Calculated properties

| compound | space group | case | functional | remark | result |
|---|---|---|---|---|---|
| α-Al₂O₃ | - | Al vacancy defect next to C at the Al position, charge +2, spin 2, about C1 symmetry, nucleus: O with 4 Al at 1.87 to 2.00 Å, 4.9 Å from the atom with the most spin | r²SCAN on HSE06 geometries | the ground state is unsure | CQ(¹⁷O) 3.11 MHz; Voronoi atomic spin population ρ 0.153 electrons |
| InGaZnO₄ | #10 | Co at the Ga position, Ga and Zn ordered in rows, charge +1, spin 3/2, about Cs symmetry, nucleus: O with 1 Co at 1.86 Å, 2 Zn at 2.01 Å and 1 Ga at 2.16 Å, 1.86 Å from the atom with the most spin | DD-PBE0 on HSE06 geometries | the ground state is unsure; the sign means little, as η is near 1 | CQ(¹⁷O) -4.60 MHz |
| monoclinic Ga₂O₃ | - | Cr at the Ga position, charge +1, spin 1, on the Ga site with 6 O at a mean 2.00 Å, about Cs symmetry, nucleus: O with 2 Ga at 1.86 to 2.01 Å and 1 Cr at 1.88 Å, 1.88 Å from the atom with the most spin, mean of 2 alike | r²SCAN on HSE06 geometries | - | CQ(¹⁷O) 3.78 MHz; Voronoi atomic spin population ρ 0.006 electrons |
| ZrSiO₄ | #141 | N at the O position, charge 0, spin 1/2, about Cs symmetry, nucleus: O with 1 Si at 1.63 Å and 2 Zr at 2.13 to 2.27 Å, 3.07 Å from the atom with the most spin, mean of 2 alike | r²SCAN on HSE06 geometries | - | CQ(¹⁷O) -2.49 MHz; Voronoi atomic spin population ρ 0.010 electrons |
| monoclinic HfO2 | P21/c | F on O's site next to interstitial H, charge +1, spin 1/2, on the O site with 3 Hf at a mean 2.08 Å, about C1 symmetry, nucleus: O with 4 Hf at 2.12 to 2.29 Å, 2.13 Å from the atom with the most spin | DD-PBE0 on HSE06 geometries | this charge is never the stable one; the sign means little, as η is near 1 | CQ(¹⁷O) 0.39 MHz |
| Si-I | - | O interstitial next to substitutional Pt, charge +1, spin 1/2, about Cs symmetry, nucleus: O with 2 Si at 1.61 to 1.62 Å, part of the defect, 2.99 Å from the atom with the most spin | r²SCAN on HSE06 geometries | probably depends on the cell's size | CQ(¹⁷O) -4.96 MHz; Voronoi atomic spin population ρ 0.007 electrons |
| hafnon (HfSiO₄) | - | oxygen divacancy, charge -1, spin 1/2, about C1 symmetry, nucleus: O with 1 Si at 1.60 Å and 2 Hf at 2.05 to 2.58 Å, 2.58 Å from the atom with the most spin | r²SCAN on HSE06 geometries | this charge is never the stable one | CQ(¹⁷O) -2.93 MHz; Voronoi atomic spin population ρ 0.012 electrons |
| α-quartz SiO₂ | - | Sn at the Si position next to N at the O position, charge 0, spin 1/2, about C1 symmetry, nucleus: O with 2 Si at 1.61 Å, 3.01 Å from the atom with the most spin | r²SCAN on HSE06 geometries | - | CQ(¹⁷O) -5.33 MHz; Voronoi atomic spin population ρ 0.006 electrons |
| rutile GeO₂ | - | Ge vacancy defect, charge -2, spin 1, about Ci symmetry, nucleus: O with 2 Ge at 1.90 Å, with the most spin, mean of 2 alike | HSE06 | the sign means little, as η is near 1 | CQ(¹⁷O) -13.3 MHz; asymmetry of the EFG tensor 0.91 |
| ordered Hf₀.₅Zr₀.₅O₂ | #7 | N interstitial, polar orthorhombic phase, Hf and Zr in alternate (001) planes, charge 0, spin 1/2, about C1 symmetry, nucleus: O with 2 Zr at 2.01 to 2.22 Å and 1 Hf at 2.14 Å, 2.53 Å from the atom with the most spin | DD-PBE0 on HSE06 geometries | the sign means little, as η is near 1 | CQ(¹⁷O) 1.57 MHz |
| monoclinic ZrO₂ | #14 | Cu at the Zr position, charge +2, spin 3/2, about C1 symmetry, nucleus: O with 3 Zr at 2.09 to 2.16 Å, 3.93 Å from the atom with the most spin | DD-PBE0 on HSE06 geometries | a lower, rearranged state exists; the ground state is unsure; the sign means little, as η is near 1 | CQ(¹⁷O) -1.26 MHz |
| Si₂N₂O | #36 | N vacancy defect next to F at the O position, charge +1, spin 1/2, about C1 symmetry, nucleus: O with 2 Si at 1.61 to 1.63 Å, 1.61 Å from the atom with the most spin | r²SCAN on HSE06 geometries | this charge is never the stable one | CQ(¹⁷O) -5.00 MHz; Voronoi atomic spin population ρ 0.037 electrons |
| bixbyite In₂O₃ | - | O self-interstitial, charge +1, spin 1/2, about C1 symmetry, nucleus: O with 1 O at 1.32 Å and 2 In at 2.18 to 2.32 Å, part of the defect and with the most spin | r²SCAN on HSE06 geometries | - | CQ(¹⁷O) 14.0 MHz; Voronoi atomic spin population ρ 0.512 electrons |
| B4 ZnO | - | As at the O position, charge +1, spin 1, about C1 symmetry, nucleus: O with 4 Zn at 1.94 to 2.00 Å, 3.2 Å from the atom with the most spin | r²SCAN on HSE06 geometries | - | CQ(¹⁷O) -1.13 MHz; Voronoi atomic spin population ρ 0.079 electrons |
| anatase (TiO₂) | - | O vacancy defect next to Al at the Ti position, charge +2, spin 1/2, about C1 symmetry, nucleus: O with 3 Ti at 1.90 to 2.03 Å, 2.7 Å from the atom with the most spin | DD-PBE0 on HSE06 geometries | the defect's images may have set the spin's place; the sign means little, as η is near 1 | CQ(¹⁷O) -1.03 MHz |